First-principles data

At the HSE level, I substituting for S (site 2 of 3) in Mg2Cd2S3Se in P3m1 (1 in 12) shows a theoretical max. energy gap near E_F of 2.041 eV and a theoretical gap between the highest occupied and lowest unoccupied levels of 0.000 eV.